CdHgSTe (P3m1, No. 156), neutral Hg monovacancy (VHg), 36-atom cell, from the pure elements by TPSS (remark: doubtful: it includes the strain energy of another functional's geometry) -> defect formation enthalpy ΔHf 1.69 eV
GeSi5N8 (Pm), neutral N vacancy (site 4 of 8), 28-atom cell, from the pure elements by PBE (remark: doubtful: it includes the strain energy of another functional's geometry) -> defect formation enthalpy ΔHf 2.86 eV
CdZn3S2Se2 (Cm, No. 8), neutral S monovacancy (VS) (next to 3 Cd and 1 Zn), under +2.4% of biaxial strain in the (11-20) plane (on the ordered crystal's own axes), 32-atom cell, from the pure elements by PBEsol -> defect formation enthalpy ΔHf 2.69 eV
Hf2CN (P2/m, No. 10), neutral Hf monovacancy (VHf) (site 4 of 4), 24-atom cell, from the pure elements by r²SCAN -> defect formation enthalpy ΔHf 6.00 eV
graphite (C) (P63/mmc), neutral C vacancy (site 2 of 2), under +3% of biaxial strain in the (0001) plane, 48-atom cell, from the pure elements by LDA (remark: doubtful: it includes the strain energy of another functional's geometry) -> defect formation enthalpy ΔHf 8.29 eV
Ti7NbN8 (C2/m, No. 12), neutral N monovacancy (VN) (site 3 of 4), 32-atom cell, from the pure elements by PET-MAD-S 1.6 (machine-learned potential) -> defect formation enthalpy ΔHf 2.29 eV
γ-aluminum hydride, neutral interstitial Cu (Cu_i), 48-atom cell, H-rich by LDA (remark: doubtful: it includes the strain energy of another functional's geometry) -> defect formation enthalpy ΔHf 2.01 eV
LiScS2 (P3m1), neutral Li vacancy (3-fold site), 36-atom cell, from the pure elements by PBE+D3(BJ) -> defect formation enthalpy ΔHf 3.72 eV
ordered Sn0.125Si0.375Ge0.5 (Amm2, No. 38), neutral Sn interstitial (Sn_i), 32-atom cell, from the pure elements by PBE (remark: doubtful: it includes the strain energy of another functional's geometry) -> defect formation enthalpy ΔHf 3.40 eV
Sc2CS (R3m, No. 160), neutral Sc monovacancy (VSc) (13-fold site), 28-atom cell, from the pure elements by MACE-MPA-0 (machine-learned potential) -> defect formation enthalpy ΔHf 3.65 eV
CuAu-ordered In0.5Ga0.5Sb, neutral Ga monovacancy (VGa), 32-atom cell, from the pure elements by PBE+D3(BJ) (remark: doubtful: it includes the strain energy of another functional's geometry) -> defect formation enthalpy ΔHf 2.31 eV
AlSb (P3m1), neutral Al-on-Sb antisite, under +1% of biaxial strain in the (0001) plane, 36-atom cell, Al-rich by PBE -> defect formation enthalpy ΔHf 2.04 eV
Sr2CaTa3O9 (P4/mmm), neutral Ta vacancy (site 1 of 2), 30-atom cell, from the pure elements by PBEsol -> defect formation enthalpy ΔHf 1.42 eV
Cu3In2AlO6 (C2/m, No. 12), neutral O monovacancy (VO) (next to 2 Al, 1 Cu and 1 In), 36-atom cell, from the pure elements by r2SCAN+D3(BJ) -> defect formation enthalpy ΔHf 4.50 eV
InGa4AlSb6 (P3m1), neutral Ga vacancy (site 1 of 4), 36-atom cell, from the pure elements by r²SCAN (remark: doubtful) -> defect formation enthalpy ΔHf 2.42 eV
Si2CGe (Pmn21, No. 31), neutral Si monovacancy (VSi) (4-fold site), 32-atom cell, from the pure elements by PBE -> defect formation enthalpy ΔHf -0.87 eV